Calculated properties

Task: estimate the r2SCAN+rVV10 result for a single W adatom on Al(111) with Sn in a quarter of its top layer (remark: the adatom is metastable, as it's lower once it enters or rearranges the surface; the adatom is partly embedded, or the surface buckles under it; the added element's arrangement is assumed).
Answer: distance to the nearest Al atom (at its lowest site) 2.57 Å, height above the clean surface's outermost atom (at its lowest site) 0.28 Å and magnitude of its Hirshfeld spin moment (at its lowest site) 0.00 μB